Computed values

BaBi2O5 (Cmcm) / r2SCAN / V/N: 17.7 Å^3/atom
Mg2ZnCrN4 (I-42m), n-type carriers / r2SCAN + spin-orbit coupling (remark: The undoped crystal's own electrons and holes change the coefficient by 10 μV/K or more up to 10¹⁸ per cm³ at 900 K, and the second set's often at heavier doping and lower temperature too. Those values hang on the gap, and on giving electrons and holes the same relaxation time. r2SCAN usually makes a gap too narrow. HSE06 gives these bands a gap of 1.91 eV) / Seebeck coefficient (1e+18 cm⁻³ doping, 900 K): -468 μV/K / Seebeck coefficient (1e+19 cm⁻³ doping, 900 K): -473 μV/K / Seebeck coefficient (1e+20 cm⁻³ doping, 900 K): -283 μV/K / Seebeck coefficient (1e+21 cm⁻³ doping, 900 K): -113 μV/K
GaGeSe (R-3m), n-type carriers / r2SCAN + spin-orbit coupling (remark: The undoped crystal's own electrons and holes change the coefficient by 10 μV/K or more up to 10¹⁸ per cm³ at 900 K, and the second set's often at heavier doping and lower temperature too. Those values hang on the gap, and on giving electrons and holes the same relaxation time. r2SCAN usually makes a gap too narrow. HSE06 gives these bands a gap of 0.98 eV) / Seebeck coefficient (1e+18 cm⁻³ doping, 300 K): -211 μV/K / Seebeck coefficient (1e+19 cm⁻³ doping, 300 K): -72 μV/K / Seebeck coefficient (1e+20 cm⁻³ doping, 300 K): -73 μV/K
chalcopyrite BeSiP2 / r2SCAN / Fröhlich-model mass m* of valence-band holes: 0.55 mₑ / Fröhlich effective mass for electrons: 0.37 mₑ